First-principles data

Task: estimate the PBEsol result for tetragonal FeAlGe (space group P4/nmm, #129).
Answer: computed band gap 0.00 eV

Q: What does WC give for rhombohedral CsIBr2 (space group R-3m, #166)?
A: The computed band gap is 1.94 eV.

Measurements on bulk Au4Al (P213) find a band gap of 0 eV (a metal, no gap).
Q: What does HSE06 give for the orthorhombic Au4Al(010) surface (space group Cmmm, #65) (19.5 Å film)?
A: The computed band gap is 0.00 eV.

Q: What does HISS give for a (010) film of NaGaO2 (about 7 Å thick, with K for the outermost Na)?
A: The computed band gap is 4.84 eV.

Task: estimate the HISS result for tetragonal Ti2V2N (space group P4/mmm, #123).
Answer: computed band gap 0.00 eV

Q: What does v2-sregTM give for the tetragonal CaRuIrSi2(100) surface (space group I-4m2, #119) (6.2 Å film)?
A: The computed band gap is 0.00 eV.

Task: estimate the HSE06 result for the tetragonal Hf2TaIr(110) surface (space group P4/mmm, #123) (9.2 Å film).
Answer: computed band gap 0.00 eV

Q: What does r2SCAN give for hexagonal Ta2MoN3 (space group P-62m, #189)?
A: The computed band gap is 0.00 eV.

Q: What does PBEsol+D3 give for the monoclinic Mg2Cd2ZnS5(010) surface (space group Cm, #8) (8.0 Å film)?
A: The computed band gap is 2.59 eV.

Q: What does HSE06 give for tetragonal Ga2Al3As3Sb2 (space group I-4m2, #119)?
A: The computed band gap is 1.53 eV.

Task: estimate the HSE06 result for monoclinic InAlTe3 (space group Cc, #9).
Answer: computed band gap 1.62 eV

Q: What does HSE06 give for the monoclinic Pd8ZnIn2(110) surface (space group C2/m, #12) (11.7 Å film)?
A: The computed band gap is 0.00 eV.

Q: What does HISS+SOC give for orthorhombic La5P4As (space group Immm, #71)?
A: The computed band gap is 0.22 eV.

Q: What does r2SCAN give for the (010) surface of NiV2O6 (space group Amm2) (5.3 Å film)?
A: The computed band gap is 1.79 eV.

Q: What does SCAN give for triclinic KNa2YBrCl5 (space group P1, #1)?
A: The computed band gap is 5.57 eV.

Q: What does CAM-B3LYP give for monoclinic PbCdSn2SeS3 (space group Cm, #8)?
A: The computed band gap is 3.07 eV.